We ran r²SCAN with HSE06's shift on a-Ge27Sb10Te41Se22 (remark: a learned potential made the glass) and found that its refractive index at 1550 nm is 4.018.
When a-In10Ge23As35Se32 is calculated with r²SCAN with HSE06's shift (remark: a learned potential made the glass), the refractive index at 1550 nm is 3.628.